Computed values

## CrHfF6 in I4/mmm, no spin
r2SCAN results
E − E(FM start): 2909 meV per Cr atom

## CrZn3 in No. 139, opposite spins on successive (110) layers
MS0 results
remark: doubtful: it includes the strain energy of another functional's geometry
E − E(FM start): 22.18 meV per Cr atom

## Hf3Cr2In3 in No. 71, opposite spins on successive (010) layers
r2SCAN results
remark: doubtful: it includes the strain energy of another functional's geometry
E − E(FM start): -252.0 meV per Cr atom

## Cr3AgSe8 in C2/m, no spin
r2SCAN+rVV10 results
remark: doubtful: it includes the strain energy of another functional's geometry
E − E(FM start): 675.6 meV per Cr atom

## SrCrF4 in No. 140, opposite spins on successive (101) layers
LDA+U results
remark: doubtful: it includes the strain energy of another functional's geometry
E − E(FM start): -0.93 meV per Cr atom

## PdCrSe4 in No. 10, opposite spins on successive (100) layers
mBEEF results
remark: doubtful: it includes the strain energy of another functional's geometry
E − E(FM start): 16.94 meV per Cr atom

## BaCr2GaO8 in P-3, no spin
TM results
remark: doubtful: it includes the strain energy of another functional's geometry
E − E(FM start): 57.09 meV per Cr atom

## LaCr4Se8 in R-3m, no spin
WC results
remark: doubtful: it includes the strain energy of another functional's geometry
E − E(FM start): 815.1 meV per Cr atom

## Cr2AlInSe6 in No. 8, spin-paired calculation
TM results
remark: doubtful: it includes the strain energy of another functional's geometry
E − E(FM start): 1333 meV per Cr atom

## Cr2Pd3Pt3 in No. 69, opposite spins on successive (100) layers
r2SCAN results
remark: doubtful: it includes the strain energy of another functional's geometry
E − E(FM start): 63.73 meV per Cr atom

## W2CrTe4Se2 in No. 156, opposite spins on successive (10-10) layers
BEEF-vdW results
remark: doubtful: it includes the strain energy of another functional's geometry
E − E(FM start): -111.9 meV per Cr atom

## O3-lithium chromium oxide, spin-paired calculation
PBEsol results
E − E(FM start): 572.5 meV per Cr atom

## BaSrCrNbO6 in No. 216, spin-paired calculation
PBEsol results
E − E(FM start): 881.6 meV per Cr atom

## BaAgCrTe3 in No. 11, spin-paired calculation
PBEsol results
E − E(FM start): 1222 meV per Cr atom

## lanthanum chromate(V) in No. 88, opposite spins on successive (001) layers
PBEsol+SOC results
remark: doubtful: it includes the strain energy of another functional's geometry
E − E(FM start): 17.89 meV per Cr atom

## Cr2ZrS4 in No. 12, opposite spins on successive (010) layers
vdW-DF2 results
remark: doubtful: it includes the strain energy of another functional's geometry
E − E(FM start): 24.93 meV per Cr atom

## Cr2Ga2SeS5 in No. 8, spin-paired calculation
HSEsol results
remark: doubtful: it includes the strain energy of another functional's geometry
E − E(FM start): 2803 meV per Cr atom

## CrAl2 in No. 62, opposite spins on successive (010) layers
LDA results
remark: doubtful: it includes the strain energy of another functional's geometry
E − E(FM start): 170.1 meV per Cr atom

## CsRbMgCrH6 in No. 156, opposite spins on successive (10-11) layers
HSE06 results
remark: doubtful: it includes the strain energy of another functional's geometry
E − E(FM start): -3.89 meV per Cr atom

## Zr2Nb3CrN6 in P3m1, no spin
PBEsol results
remark: doubtful
E − E(FM start): 172.8 meV per Cr atom

## Cr2GaN in No. 160, spin-paired calculation
WC results
remark: doubtful: it includes the strain energy of another functional's geometry
E − E(FM start): 0.08 meV per Cr atom

## CrZn3Se4 in No. 215, spin-paired calculation
r2SCAN results
remark: doubtful: it includes the strain energy of another functional's geometry
E − E(FM start): 2229 meV per Cr atom

## La3Cr2N6 in I4/mmm, no spin
AM05 results
remark: doubtful: it includes the strain energy of another functional's geometry
E − E(FM start): -48.45 meV per Cr atom

## Cr2BiTe6 in No. 162, opposite spins on successive (11-20) layers
r2SCAN results
remark: doubtful: it includes the strain energy of another functional's geometry
E − E(FM start): 65.72 meV per Cr atom

## CrPt3 in No. 139, opposite spins on successive (001) layers
r2SCAN results
remark: doubtful: it includes the strain energy of another functional's geometry
E − E(FM start): -158.2 meV per Cr atom

## Ca2CrO4 in No. 139, spin-paired calculation
RPA@r2SCAN results
remark: doubtful: it includes the strain energy of another functional's geometry
E − E(FM start): 323.9 meV per Cr atom

## Sb2CrO2S3 in No. 139, opposite spins on successive (101) layers
HISS results
remark: doubtful: it includes the strain energy of another functional's geometry
E − E(FM start): 35.93 meV per Cr atom

## NbW4CrN6 in P-6m2, no spin
PBEsol results
remark: doubtful: the cells may be in different spin or electronic states, so their differences needn't come from the stated change
E − E(FM start): 4.19 meV per Cr atom

## Cr2TeO6 in No. 136, spin-paired calculation
r2SCAN results
E − E(FM start): 2001 meV per Cr atom

## Cr2Te2BrI in Pmm2, spins alternating (010) planes
MS0 results
remark: doubtful: it includes the strain energy of another functional's geometry
E − E(FM start): 30.79 meV per Cr atom

## Sr2CrNbO6 in No. 12, spin-paired calculation
LDA+U results
remark: doubtful: it includes the strain energy of another functional's geometry
E − E(FM start): 2861 meV per Cr atom

## CrPd8 in No. 139, opposite spins on successive (101) layers
HSE06 results
remark: doubtful: it includes the strain energy of another functional's geometry
E − E(FM start): -122.3 meV per Cr atom